First-principles data

* Ta4V7Os2Ir3 (P1): r2SCAN formation energy -0.5 eV per atom
* In4AsP3 (Amm2): r2SCAN+rVV10 formation energy -0.3 eV per atom
* La3HgN (Imma): r2SCAN formation energy -0.9 eV per atom
* LiMgPS4 (I-4): PBE formation energy -0.9 eV per atom
* Ce2ZnAs4 (P-4m2): PBE formation energy -0.9 eV per atom
* Tl2TiO2F2 (I4/mmm): HSE06 formation energy -2.3 eV per atom
* ZnNiTe (F-43m): r2SCAN+rVV10 formation energy -0.2 eV per atom
* Ag3Sb (I4/mmm): PBEsol formation energy 0.0 eV per atom [observed: Ag3Sb (phase not stated): formation enthalpy -23 kJ/mol, or -0.0596 eV/atom (298 K)]